{"compound": "one Ti atom on free-standing monolayer h-BN with a Stone-Wales defect", "system": "where it lands from below", "method": "r2SCAN+rVV10", "remark": "the atom heals the defect", "q_Bader(Ti) [e]": 0.91, "Ti magnetic moment (Hirshfeld) [μB]": 1.89, "M_tot [μB]": 2, "minimum Ti–N separation [Å]": 2.18, "minimum Ti–B separation [Å]": 2.19}
{"compound": "one Ti atom on free-standing monolayer 1H-TaS2 with one S vacancy in the upper face", "system": "where it lands from above", "method": "rev-vdW-DF2", "q_Bader(Ti) [e]": 1.33, "Ti magnetic moment (Hirshfeld) [μB]": 0.00, "M_tot [μB]": 0, "minimum Ti–S separation [Å]": 2.25, "minimum Ti–Ta separation [Å]": 2.94}
{"compound": "one Ti atom on free-standing monolayer 1H-WS2 with one W vacancy", "system": "where it lands", "method": "r2SCAN+rVV10", "q_Bader(Ti) [e]": 1.67, "minimum Ti–S separation [Å]": 2.41, "minimum Ti–W separation [Å]": 3.16}
{"compound": "titanium interstitial in amorphous TaN", "system": "starting positions at the largest voids, after relaxation, mean over sites", "method": "r2SCAN meta-GGA", "remark": "a learned potential made the glass", "q_Bader(Ti) at the lowest-barrier saddle point [e]": 1.56, "atoms-in-molecules (AIM) volume of Ti at the saddle of the easiest diffusion jump [Å3]": 10.2, "m_Ti at the transition state (TS) of the lowest-barrier hop [μB]": 0.0, "closest-atom distance from Ti at the transition state of the lowest-barrier diffusion hop [Å]": 1.98}
{"compound": "hydroxylated α-Al2O3(0001) (15.3 bridging OH/nm²)", "system": "Ti atom (bonded to 4 O, and to O of the surface) of intact adsorbed Ti(OiPr)4, adsorption density 0.73 nm⁻²", "method": "r2SCAN on r2SCAN+rVV10 geometries", "ground-state q_Bader(Ti) [e]": 2.27}
{"compound": "Ta", "space_group": "Im-3m", "system": "Ti migration by the vacancy mechanism, on Ta's site, paired with a vacancy of Ta", "method": "r2SCAN meta-GGA", "Bader charge on Ti at the saddle point [e]": 1.06, "magnetic moment of Ti at the transition state [μB]": 0.0, "relaxation volume ΔV_rel at the transition state [Å3]": -8.0, "minimum Ti-Ta distance at the transition state [Å]": 2.83}
{"compound": "clean TiN(100)", "system": "surface Ti atom (bonded to 5 N, and to F of the adsorbate; 0.1 Å above the adsorbate-free surface's top heavy atom; one of 4 alike) beside reacted SF6 (split into F2S (with no bond to the surface) and 4 × F (on Ti)), adsorption density 0.86 nm⁻²", "method": "r2SCAN on r2SCAN+rVV10 geometries", "remark": "other products may be lower", "ground-state q_Bader(Ti) [e]": 2.05, "Bader charge of Ti with the core hole (hole charge included) [e]": 1.69}
{"compound": "gallium(III) arsenide", "space_group": "F-43m", "system": "substitutional Ti solute on the Ga site at a coherent (111) twin boundary, rotation-type twin, total supercell charge +1", "method": "r2SCAN (VASP)", "Bader charge on Ti at the site closest to the fault plane [e]": 1.5, "closest titanium–arsenic contact at the position nearest the plane of the fault [Å]": 2.468, "Ti off-site displacement (site nearest the fault plane) [Å]": 0.02, "QTAIM charge of Ti at a site remote from the fault [e]": 1.5, "smallest titanium–arsenic separation well away from the fault [Å]": 2.477, "off-site shift Δr(Ti) at a site remote from the fault [Å]": 0.00}
{"compound": "Ti/GaSe monolayer with one upper-face Se monovacancy (one Ti atom, no substrate)", "system": "as adsorbed, incident from above", "method": "r2SCAN+rVV10", "q_Bader(Ti) [e]": 1.10, "Ti magnetic moment (Hirshfeld) [μB]": 1.70, "M_tot [μB]": 2, "minimum Ti–Ga separation [Å]": 2.56, "minimum Ti–Se separation [Å]": 2.67}
{"compound": "Ti adatom on free-standing 1L 1H-MoS2 with a V_Mo + 3V_S defect complex of adjacent sites, cut from the upper face", "system": "as adsorbed, incident from above", "method": "r2SCAN+rVV10", "q_Bader(Ti) [e]": 1.48, "Ti magnetic moment (Hirshfeld) [μB]": 0.41, "M_tot [μB]": 2, "minimum Ti–S separation [Å]": 2.29, "minimum Ti–Mo separation [Å]": 2.90}
{"compound": "bare C54-TiSi2(001)", "system": "surface Ti atom (bonded to 8 Si, and to N of the adsorbate; 0.1 Å above the adsorbate-free surface's top heavy atom; one of 2 alike) beside reacted SiH2(NHtBu)2 (split into C8H21N2Si (on Si and Ti) and H (on Si)), coverage 0.64 per nm²", "method": "r2SCAN on r2SCAN+rVV10 geometries", "remark": "the thin slab distorts; the surface is metastable, as it has a lower form; other products may be lower", "ground-state q_Bader(Ti) [e]": 1.32, "Bader charge of Ti with the core hole (hole charge included) [e]": 0.93}
{"compound": "MIM structure with a monoclinic HfO2(010) dielectric, TiN(001) electrodes and 3.7 × 10¹⁴ cm⁻² of excess O", "system": "Ti atom (bonded to 5 N at 2.03 to 2.13 Å and 1 O at 2.14 Å; bonded to the added O; 2.2 Å into the electrode from the electrode's outer plane) at interstitial O (2.3 Å into the electrode from the electrode's outer plane) in a stack", "method": "r2SCAN meta-GGA", "remark": "one small model of the interface; includes a wider rearrangement of the stack; atoms move off their sites", "q_Bader(Ti) in the ground state [e]": 1.89}
{"compound": "anatase titania", "space_group": "I41/amd", "system": "hydrogen–fluorine defect pair (H(i)–F(O)), charge state +2", "method": "r2SCAN meta-GGA", "net Bader charge of one titanium atom located 5.2 Å from the centre of the defect [e]": 2.33, "net Bader charge of one oxygen atom located 5.5 Å from the centre of the defect [e]": -1.14, "net Bader charge of one oxygen atom located 5.8 Å from the centre of the defect [e]": -1.14}
{"compound": "single Ti atom on suspended single-layer 1T-ZrS2 with one V_S in the top face", "system": "as adsorbed, bottom-side approach", "method": "r2SCAN+rVV10", "q_Bader(Ti) [e]": 1.08, "Ti magnetic moment (Hirshfeld) [μB]": 0.00, "M_tot [μB]": 0, "minimum Ti–S separation [Å]": 2.31, "minimum Ti–Zr separation [Å]": 2.97}
{"compound": "cobalt disilicide", "space_group": "Fm-3m", "system": "titanium diffusing by the vacancy mechanism, substitutional on the Co site, paired with V_Co", "method": "r2SCAN meta-GGA", "titanium Bader net charge in the minimum-energy state [e]": 1.25, "m_Ti, lowest-energy state [μB]": 0.0, "relaxation volume in the lowest-energy state [Å3]": 5.4, "minimum Ti-Si distance in the ground state [Å]": 2.46, "minimum Ti-Co distance in the ground state [Å]": 2.57}
{"compound": "TaN", "space_group": "P-6m2", "system": "Ti migration by the interstitial mechanism", "method": "r2SCAN meta-GGA", "Bader charge on Ti at the saddle point [e]": 0.66, "magnetic moment of Ti at the transition state [μB]": 0.12, "relaxation volume ΔV_rel at the transition state [Å3]": 20.8, "minimum Ti-N distance at the transition state [Å]": 1.84, "minimum Ti-Ta distance at the transition state [Å]": 2.04}
{"compound": "molybdenum mononitride", "space_group": "Pnma", "system": "titanium hopping between interstitial positions, setting with b shortest and a longest", "method": "r2SCAN meta-GGA", "titanium Bader net charge in the minimum-energy state [e]": 1.33, "m_Ti, lowest-energy state [μB]": 0.0, "relaxation volume in the lowest-energy state [Å3]": 18.7, "minimum Ti-N distance in the ground state [Å]": 1.89, "minimum Ti-Mo distance in the ground state [Å]": 2.30}
{"compound": "scandium trialuminide", "space_group": "Pm-3m", "system": "titanium diffusing by the vacancy mechanism, substitutional on the Al site, paired with V_Al", "method": "r2SCAN meta-GGA", "Bader charge on Ti at the saddle point [e]": 0.69, "magnetic moment of Ti at the transition state [μB]": 1.30, "relaxation volume ΔV_rel at the transition state [Å3]": 8.8, "minimum Ti-Al distance at the transition state [Å]": 2.85, "minimum Ti-Sc distance at the transition state [Å]": 2.89}
{"compound": "MIM structure with a monoclinic ZrO2(010) dielectric, TiN(001) electrodes and 5.5 × 10¹⁴ cm⁻² of excess O", "system": "Ti atom (bonded to 3 O at 1.89 to 2.07 Å and 4 N at 2.16 to 2.41 Å; 0.7 Å outside the electrode's outer plane) in a stack", "method": "r2SCAN meta-GGA", "remark": "one small model of the interface", "q_Bader(Ti) in the ground state [e]": 2.15}
{"compound": "monoclinic hafnium dioxide", "space_group": "P21/c", "system": "vacancy–titanium defect pair (V(O)–Ti(Hf)), charge +2, on the O site with 3 Hf at 2.04 to 2.14 Å, atom: Ti with 6 O at 1.90 to 2.24 Å, part of the defect", "method": "r2SCAN meta-GGA", "Ti Bader charge q (ground state) [e]": 2.28}
{"compound": "orthorhombic Hf0.5Zr0.5O2 slab between the (111) surfaces of two TiN electrodes", "system": "Ti atom (bonded to 5 N at 2.07 to 2.14 Å; 2.2 Å from the defect's centre; 2.3 Å into the electrode from the electrode's outer plane that the polarization points away from) at an N vacancy (3.5 Å into the electrode from the electrode's outer plane that the polarization points towards) in a stack", "method": "r2SCAN meta-GGA", "remark": "one small model of the interface; the stack's own moments are left out", "q_Bader(Ti) in the ground state [e]": 1.58}
{"compound": "bare Si(100) in the p(2×2) buckled-dimer reconstruction", "system": "Ti atom (in Br3Ti; bonded to 3 Br, and to 4 Si of the surface) of reacted TiBr4 (split into Br3Ti (on Si) and Br (on Si)), adsorption density 0.85 nm⁻²", "method": "r2SCAN on r2SCAN+rVV10 geometries", "remark": "other products may be lower", "ground-state q_Bader(Ti) [e]": 1.57}
{"compound": "hydroxylated tetragonal SrTiO3(001), SrO-ended, with 3.3 OH that bridge two Sr and 3.3 lattice OH per nm²", "system": "surface Ti atom (bonded to 6 O; 3.5 Å below the surface's top heavy atom; one of 4 alike)", "method": "r2SCAN on r2SCAN+rVV10 geometries", "remark": "the real surface's full reconstruction is left out; the surface is metastable, as it has a lower form", "ground-state q_Bader(Ti) [e]": 2.27, "Bader charge of Ti with the core hole (hole charge included) [e]": 2.06}
{"compound": "adsorbate-free Ru(0001)", "system": "Ti atom (bonded to 4 Br, and to 4 Ru of the surface) of intact adsorbed TiBr4, adsorption density 0.99 nm⁻²", "method": "r2SCAN on r2SCAN+rVV10 geometries", "remark": "partly dissociated, with a bond stretched by over 18%", "ground-state q_Bader(Ti) [e]": 1.46, "Bader charge of Ti with the core hole (hole charge included) [e]": 1.11, "gain in QTAIM electron population of the adsorbate due to the core hole (exaggerates the charge transfer)": 1.24}
{"compound": "amorphous HfO2 and amorphous SiO2 between TiN(001) electrodes with 1.7 more O per nm²", "system": "Ti atom (bonded to 5 N at 1.91 to 2.21 Å; 2.0 Å from the defect's centre; in the electrode's outer plane against the amorphous HfO2) at an O vacancy (2.1 Å into the amorphous HfO2 from the electrode's outer plane) in a stack", "method": "r2SCAN meta-GGA", "remark": "one small model of the interface; includes a wider rearrangement of the stack; atoms move off their sites", "q_Bader(Ti) in the ground state [e]": 1.82}
{"compound": "indium(III) antimonide", "space_group": "F-43m", "system": "Ti_In at the (111) intrinsic stacking fault, charge state +1", "method": "r2SCAN (VASP)", "Bader charge on Ti at the site closest to the fault plane [e]": 1.3, "closest titanium–antimony contact at the position nearest the plane of the fault [Å]": 2.713, "Ti off-site displacement (site nearest the fault plane) [Å]": 0.02, "QTAIM charge of Ti at a site remote from the fault [e]": 1.3, "smallest titanium–antimony separation well away from the fault [Å]": 2.717, "off-site shift Δr(Ti) at a site remote from the fault [Å]": 0.02}
{"compound": "a-InGaZnO4 (6.9 OH/nm²)", "system": "Ti atom (in Cl3Ti; bonded to 3 Cl, and to 2 O of the surface) of the adsorbed product of the step O-H* + TiCl4 → O-TiCl3* + HCl, adsorption density 0.86 nm⁻²", "method": "r2SCAN on r2SCAN+rVV10 geometries", "remark": "one small patch, and a learned potential made the glass; the surface is metastable, as it has a lower form; the product may have lower forms; less sure, as electrons probably drifted into a level that the hole pulls down", "Bader charge of Ti with the core hole (hole charge included) [e]": 1.87, "gain in QTAIM electron population of the adsorbate due to the core hole (exaggerates the charge transfer)": 0.62}
{"compound": "NiAl", "space_group": "Pm-3m", "system": "Ti on Al's site, CsCl type structure, 108-site supercell", "method": "r2SCAN meta-GGA", "remark": "the lone C has another site of nearly the same energy", "Ti Bader charge [e]": 1.38, "nearest Ti–Ni separation [Å]": 2.48, "Ti off-site displacement [Å]": 0.00, "CN(Ti)": 8, "relaxation volume ΔV_rel [Å3]": 3.5, "hydrostatic component of the elastic dipole, Tr(P)/3 [eV]": 3.9}
{"compound": "substitutional Ti on the W site in amorphous W2C", "system": "avg. over sites", "method": "r2SCAN meta-GGA", "remark": "a learned potential made the glass", "q_Bader(Ti) [e]": 1.43, "volume assigned to titanium by Bader partitioning of the charge density [Å3]": 9.2, "on-site magnetic moment of Ti [μB]": 0.0, "first-neighbour distance of the Ti atom [Å]": 2.17}
{"compound": "germanium", "space_group": "P63/mmc", "system": "Ti substituting for Ge at the I3-type (T2) stacking fault on the (0001) plane, charge state 0", "method": "r2SCAN (VASP)", "Bader charge on Ti at the site closest to the fault plane [e]": 1.3, "closest titanium–germanium contact at the position nearest the plane of the fault [Å]": 2.508, "Ti off-site displacement (site nearest the fault plane) [Å]": 0.03, "QTAIM charge of Ti at a site remote from the fault [e]": 1.3, "smallest titanium–germanium separation well away from the fault [Å]": 2.510, "off-site shift Δr(Ti) at a site remote from the fault [Å]": 0.01}
{"compound": "titanium interstitial in amorphous Ta75Si25", "system": "starting positions at the largest voids, after relaxation, mean over sites", "method": "r2SCAN meta-GGA", "remark": "a learned potential made the glass", "QB(Ti), relaxed site [e]": 0.93, "atomic volume of Ti at its relaxed site from Bader analysis [Å3]": 10.8, "magnetic moment on Ti at its relaxed site [μB]": 0.0, "shortest Ti–X distance (X = any atom), relaxed geometry [Å]": 2.49}